Calculated properties

Co$_{2}$CuHf$_{3}$InSb$_{2}$ (space group Imm2), (031) facet, ISPIN = 1; r²SCAN (remark: may be polar); surface energy γ 1.81 J/m²
realgar (As$_{4}$S$_{4}$); r²SCAN+rVV10; volumetric mass density 3.60 g/cc; decomposition energy (negative if stable) 22 meV per atom; E$_{coh}$ per atom 3.21 eV per atom [lab value: density = 3.506 g/cm³ (α, monoclinic)]
cubic spinel Ge$_{3}$N$_{4}$; r²SCANh; heat of formation -0.06 eV per atom [lab value: Ge3N4 (phase not stated): formation enthalpy = -15.1 kcal/mol (298 K)]
Ag2Hg2NiF18 (space group P-3); r²SCAN+rVV10; magnetization M 0.00 Bohr magnetons per atom